CaMn₂Ge₂(105) surface [I4/mmm, tetragonal]
functional: r²SCAN
surface energy: 1.12 J/m^2

Ba₅Bi₃O₁₁ [Amm2, orthorhombic]
functional: r²SCAN
ρ_calc: 7.05 g cm⁻³
E_hull (compound itself excluded from the hull): 75 meV atom⁻¹
crystal binding energy relative to isolated atoms: 4.64 eV atom⁻¹
electronic density of states at the Fermi level N(EF): 0.03 per eV per atom

HgCd2SeS2 [Cmc21]
functional: PBEsol, with the gap widened to HSE06's
ion-clamped dielectric constant (Eg increased to the HSE06 value): 6.4
static dielectric constant with the band gap corrected to the HSE06 value: 11.5

Na₂ZnSiTe₄ [I4̄2m, tetragonal]
functional: r2SCAN's bands fitted to HSE06's (with spin-orbit coupling)
Eg of the adopted band structure in HSE06 with spin-orbit interaction: 1.04 eV